* Rb5CuO2Te (P4/mmm): r2SCAN+rVV10 shifted to the HSE06 gap computed absorption onset energy minus bandgap 0.53 eV, direct optical absorption onset E_onset at 10 μm⁻¹ 3.88 eV, direct absorption coefficient at 589 nm 0.00 per μm, photovoltaic efficiency limit of a 0.5 μm film from direct optical transitions 4.4 %
* Ca-Pt-Zn compound Ca2Pt4Zn3 (Cmce, #64): r²SCAN unscreened plasma energy of the conduction electrons 3.48 eV, minimum Drude plasma frequency over polarization directions 3.17 eV, lowest bulk plasmon energy 12.15 eV, plasmonic quality factor −ε_1/ε_2 at 633 nm 0.29, fraction of incident sunlight absorbed by an opaque specimen 38 %, T_lum (film thickness 10 nm) 25 %
* Rh-Pd-Pt compound RhPd5Pt6 (Immm, #71): r²SCAN avg. Bader charge (Rh) 0.30 e, avg. Bader charge (Pd) 0.13 e, avg. Bader charge (Pt) -0.16 e
* Ca2AgCoN2 (Pmmm): r²SCAN computed energy band gap 0.4 eV
* Li2Ge3Br8 (C2/m, #12): r2SCAN+rVV10 atomic volume 27 Å³/atom
* rubidium thallium uranium sulfide (RbTl3U2S6) (C2/m, #12): r2SCAN+rVV10 shifted to the HSE06 gap computed absorption onset energy minus bandgap 0.38 eV, direct optical absorption onset E_onset at 10 μm⁻¹ 2.45 eV, direct absorption coefficient at 589 nm 0.096 per μm, photovoltaic efficiency limit of a 0.5 μm film from direct optical transitions 15.4 %
* potassium cerium praseodymium sulfide (K3Ce2PrS6) (C2/m, #12): r2SCAN+rVV10 m_e* (DOS) 1.3 m_e, effective density of states for electrons at room temperature 3.6e+19 cm⁻³, energy separation to the next conduction band of the same spin 0.09 eV, absolute energy difference between the majority- and minority-spin conduction band edges 0.10 eV, m*_DOS,h 14 m_e, effective density of states in the valence band at room temperature 1.3e+21 cm⁻³
* lanthanum palladium germanide (La2Pd5Ge) (I4mm, #107): r²SCAN 400–700 nm absorption cross section per volume of a sphere in water in the small-particle limit 16 μm²/μm³, 700–1350 nm absorption cross section per volume of a sphere in water in the small-particle limit 4.6 μm²/μm³
* Ti-Pt-Zn compound Ti2Pt9Zn (P4/mmm, #123): r²SCAN Ti–Pt nearest-neighbor distance 2.69 Å, smallest platinum–platinum separation d_min 2.75 Å, Pt–Zn nearest-neighbor distance 2.77 Å
* thallium copper sulfide (TlCu6S4) (I4/mmm, #139): r²SCAN Tl 6s partial density of states at the Fermi level per eV per Tl atom 0.020, Tl 6p partial density of states at the Fermi level per eV per Tl atom 0.031, Cu 3d partial density of states at the Fermi level per eV per Cu atom 0.36, S 3p partial density of states at the Fermi level per eV per S atom 0.53
* Mn2Pt9As (P4/mmm): r²SCAN Mn–Pt nearest-neighbor distance 2.75 Å, Pt–As nearest-neighbor distance 2.76 Å, smallest platinum–platinum separation d_min 2.76 Å
* potassium beryllium titanium telluride (KBeTiTe3) (P21/m, #11): r2SCAN+rVV10 ħω_p 0.43 eV, √⟨v_F²⟩ 1.30 ×10⁵ m/s, ρ_0λ product 400 ×10⁻¹⁶ Ω m², lowest Drude plasma frequency 0.15 eV, max. plasma freq. 0.68 eV, figure of merit ρλ along the optimal transport axis 192 ×10⁻¹⁶ Ω m²
* LiCa3SbO6 (R-3c, #167): r²SCAN bulk modulus B_0 99 GPa
* Ni-Cu-Au compound Ni2Cu8Au (C2/m, #12): r²SCAN atomic volume 12 Å³/atom
* Mg-Ta-Ru-Ir compound MgTaRuIr (F-43m, #216): r²SCAN energy above the ground-state hull 0.0 meV atom⁻¹, cohesive energy of the solid 6.41 eV per atom, ρ 13.67 g/cm^3, E_form (SOC) -0.637 eV per atom
* magnesium gold germanide (Mg5Au4Ge) (P4/mmm, #123): r²SCAN elastic modulus c11 103 GPa, elastic modulus c12 75.5 GPa, elastic modulus c13 74.8 GPa, elastic modulus c33 94.2 GPa, elastic modulus c44 41.3 GPa, elastic modulus c66 46.7 GPa
* C20H22O6 (C2, #5): r2SCAN+rVV10 shifted to the HSE06 gap n (E ∥ b, λ = 589 nm) 1.70, refractive index for 589 nm light polarised at an angle of 7° to the a-axis 1.70, 589 nm index of refraction with vibration direction nearly normal to (001) 1.78
* LaMg3In2 (C2/m): r²SCAN E_form -0.4 eV per atom
* Y-Co-Ni compound Y3Co3Ni (Cmcm, #63): r²SCAN V_zz at the Ni nucleus -6.96 ×10²¹ V/m², electric field gradient asymmetry η at the nickel nucleus 0.54, Ni quadrupolar coupling constant C_Q (absolute value) 27.3 MHz, highest nuclear quadrupole resonance frequency of nickel 14.3 MHz
* europium rhenium sulfide (Eu2Re6S11) (R-3c, #167): r2SCAN shifted to the HSE06 gap index of refraction at 589 nm for light polarized perpendicular to the c-axis 3.43, c-axis refractive index at 589 nm 3.58
* Gd2Zr2O5Se2 (I4/mmm, #139): r²SCAN avg. Bader charge (Gd) 2.01 e, avg. Bader charge (Zr) 2.63 e, avg. Bader charge (O) -1.36 e, avg. Bader charge (Se) -1.23 e
* C10H8I3N2Sb (P-1, #2), Mössbauer signal from 121Sb nuclei: r2SCAN+rVV10 Sb isomer shift relative to InSb -8.42 mm/s, nuclear quadrupole coupling constant of antimony -8.87 mm/s, V_zz at the Sb nucleus 20.2 ×10²¹ V/m², electric field gradient asymmetry η at the antimony nucleus 0.39
* iron palladium telluride (FePd2Te2) (Ibam, #72): r²SCAN net magnetization 0.6 μ_B/atom
* LiCrGeTe3 (P21/m, #11): r2SCAN+rVV10 atomic volume 25 Å³/atom